[r2SCAN+rVV10] otherwise H-covered Si(001)-2×1, band of the rock of SiH3 bonded to Si (mixed with the motion of the slab's own bonds; Si-Cl stretch of Cl bonded to Si; 2 modes per cell) at the reacting site after the step SiH3Cl(g) → SiH3* + Cl* (at the two atoms of one dimer (bare Si and bare Si)), 2.4 nm² cell (remark: the product may have lower forms): share of the named motion in the band = 59 %